Q: What does optB86b-vdW give for ScPdAg4 in F-43m?
A: The formation energy per atom is -0.11 eV per atom.

Q: What does r²SCAN give for Mg2InPN4 in Pmn21?
A: The average volume per atom is 11.9 Å^3/atom.

Task: estimate the rigid-ion Morse (force field) result for LiZn$_2$ScO$_4$ (lithium zinc scandium oxide) in I-42m, no. 121.
Answer: average volume per atom 12.2 Å^3/atom

Q: What does r²SCAN give for YAsO$_3$ in R3m, no. 160?
A: The formation energy per atom is -2.64 eV per atom.

Q: What does r²SCAN give for NbW3Si8 in Pmmm?
A: The mass density is 8.786 g/cm^3, the average nearest-neighbor distance is 2.616 angstrom, the a is 3.225 angstrom, the cell length b is 6.448 angstrom, the c lattice constant is 7.901 angstrom and the average of the 10 shortest interatomic distances from the Nb site is 2.651 angstrom.

Task: estimate the v2-sregTM result for BaSrPb$_2$Sb$_2$O in Imm2, no. 44.
Answer: electron effective mass m* 0.24 m₀

Task: estimate the r²SCAN result for BaMgAg$_2$V$_2$O$_8$ in P-3, no. 147.
Answer: formation energy per atom -2.35 eV per atom

Q: What does r²SCAN give for intermetallic MgZrAuAg in F-43m, no. 216?
A: The lowest zone-center optical phonon frequency (negative if imaginary) is 81.49 cm⁻¹.

Q: What does TM give for ZrMo$_3$CN$_3$ in Amm2, no. 38?
A: The formation energy per atom is -0.54 eV per atom.

Task: estimate the HSE06 result for Ni$_2$Te (nickel telluride) in Cmcm, no. 63 (+0.5% biaxial strain in the (010) plane).
Answer: electronic density of states near the Fermi level (within about 0.2 eV) 0.541 states/eV per atom

Q: What does SCAN give for intermetallic TiNi$_6$In in P4/mmm, no. 123?
A: The calculated band gap E$_g$ is 0.00 eV.

Q: What does HSE06 give for intermetallic Pt$_2$Ag$_3$Au$_3$ in Fmmm, no. 69?
A: The average volume per atom is 16.8 Å^3/atom.